[DFT-PBEsol] MgPdO2(10-10) slab in R-3m, film 4.4 angstroms in thickness: mean distance to the closest neighbouring atom = 1.997 angstrom, height difference between the highest and lowest nuclei in the film = 4.725 angstrom, shortest interatomic contact = 1.927 angstrom
[DFT-PBE] FeCoB2(100) slab in Pmn21, film 7.5 angstroms in thickness: mean distance to the closest neighbouring atom = 1.931 angstrom, height difference between the highest and lowest nuclei in the film = 5.891 angstrom, shortest interatomic contact = 1.781 angstrom
[DFT-PBEsol] NbP(110) slab in I41md, film 8.2 angstroms in thickness: mean distance to the closest neighbouring atom = 2.461 angstrom, height difference between the highest and lowest nuclei in the film = 7.149 angstrom, shortest interatomic contact = 2.381 angstrom
[DFT-PBE] B20 NiSi in P213, (001) surface, 4.5 Å film: mean distance to the closest neighbouring atom = 2.299 angstrom, height difference between the highest and lowest nuclei in the film = 2.853 angstrom, shortest interatomic contact = 2.282 angstrom
[DFT-PBEsol] thortveitite-type Y2Si2O7(110) slab, film 5.4 angstroms in thickness: mean distance to the closest neighbouring atom = 1.734 angstrom, height difference between the highest and lowest nuclei in the film = 4.146 angstrom, shortest interatomic contact = 1.622 angstrom
[DFT (r2SCAN)] alpha-PbO2-type SnO2(100) slab in Pbcn, film 4.7 angstroms in thickness: mean distance to the closest neighbouring atom = 1.981 angstrom, height difference between the highest and lowest nuclei in the film = 4.555 angstrom, shortest interatomic contact = 1.962 angstrom
[DFT-PBE] CoAs in Pnma, (010) surface, 7.0 Å film: mean distance to the closest neighbouring atom = 2.290 angstrom, height difference between the highest and lowest nuclei in the film = 5.474 angstrom, shortest interatomic contact = 2.256 angstrom
[r²SCAN+D3(BJ)] ordered MoS1.5Se0.5 in C2/m, 2D sheet, 3 layers thick: mean distance to the closest neighbouring atom = 2.420 angstrom, thickness excluding van der Waals radii = 15.88 angstrom, mean layer spacing = 6.306 angstrom